Calculated properties

We ran DFT (PBEsol) on the (11-20) surface of ordered Ca0.5Ba0.5S in R-3m (t_film = 6.3 Å) and found that its surface energy is 0.83 J m⁻².

We ran DFT (LDA) on the (1 0 0) surface of TiO2-B (t_film = 11.5 Å) and found that its surface energy is 0.95 J m⁻². In the lab, TiO2 (rutile, P42/mnm) shows a mean surface energy of 2.2 J/m² (anhydrous surface).

When the (1 0 0) surface of ordered Ta0.5Nb0.5N in Amm2 (t_film = 13.3 Å) is calculated with DFT (PBE), the surface energy is 3.01 J m⁻².

We ran DFT (r2SCAN) on the (1 0 0) surface of BAl2P2As in Imm2 (t_film = 7.3 Å) and found that its surface energy is 0.97 J m⁻².

When the (110) surface of Fe2CoNi in P4/mmm (5.1 Å film) is calculated with EAM (force field), the surface energy is 1.76 J m⁻².

When the (1 0 0) surface of MgCdZnO3 in Imm2 (t_film = 8.3 Å) is calculated with MACE-MPA-0 (machine-learned potential), the surface energy is 0.96 J m⁻².

We ran DFT (PBEsol) on the (1 0 0) surface of In2NP in Pmn21 (t_film = 5.7 Å) and found that its surface energy is 0.87 J m⁻².

When the (1 0 0) surface of NiPtGeSi in Pmn21 (t_film = 7.1 Å) is calculated with DFT (PBE) (remark: doubtful: it includes the strain energy of another functional's geometry), the surface energy is 1.42 J m⁻².

When the (1 1 0) surface of TiVSi4 in F222 (t_film = 8.1 Å) is calculated with DFT (PBE), the surface energy is 2.32 J m⁻².

When the (0 1 0) surface of VWSi4 in Cmmm (t_film = 3.9 Å) is calculated with PET-OMat-S (machine-learned potential), the surface energy is 2.18 J m⁻².

When the (1 0 0) surface of W2Ga5 in P4/mbm (t_film = 9.1 Å) is calculated with DFT (PBEsol), the surface energy is 1.70 J m⁻².

We ran r²SCAN+SOC on the (0001) surface of ThCd3 in P63/mmc (t_film = 4.9 Å) (remark: doubtful: it includes the strain energy of another functional's geometry) and found that its surface energy is 0.95 J m⁻².